Simulation summary

Compound & Case & Method & Remark & ¹⁷O quadrupole coupling C_Q (eQV_zz/h) [MHz] \\
\hline
amorphous InGaZnO4 of low density (5.53 g/cm³) & O atom (bonded to 2 In and 1 Ga; 2.60 Å from the defect) at an O vacancy (charge 0; the missing O was bonded to 1 In, 1 Ga and 1 Zn; nearest metals Ga at 1.5 Å, Zn at 1.7 Å, In at 2.1 Å, Ga at 2.8 Å and Ga at 3.3 Å) & LAK on r2SCAN geometries & such values missed their lab check; a learned potential made the glass & 5.11 \\